Computed values

interstitial H near the interface of HfO2 on In-terminated InAs(001), 0.8 Å into the amorphous HfO2 from interface 1, the upper cation-terminated (001) face of InAs against HfO2, bonded to 1 O at charge +1, bonded to 1 Hf + 1 In at charge -1 / TASK (remark: one site in one model; one charge is only metastable; the same calculation in HSE06 missed its lab check) / ε(+1/-1) − E_VBM, InAs: 1.28 eV
H interstitial in the interfacial region of Al2O3 on In-terminated (001) InAs, 7.1 Å into the InAs from interface 1, the upper cation-terminated (001) face of InAs against Al2O3, bonded to 1 As at charge +1, bonded to 1 In at charge -1 / r²SCAN (remark: one site in one model; one charge is only metastable; the same calculation in HSE06 missed its lab check) / ε(+1/0) − E_VBM, InAs: 1.09 eV